{"formula": "the gas-phase oxidative addition Mo(CH2CHCH2)Cp(CO) + SiH2Cl2 → MoH(CH2CHCH2)(SiHCl2)Cp(CO)", "xc": "ωB97X-D3(BJ)", "Mo Hirshfeld charge (product) [e]": 0.35}
{"formula": "gas-phase addition reaction of MoOCl4 with SiH2Cl2 giving Mo(SiH2ClO)Cl5", "xc": "ωB97X-D3(BJ)", "Mo Hirshfeld charge (product) [e]": 0.80, "Si Hirshfeld charge (product) [e]": 0.40}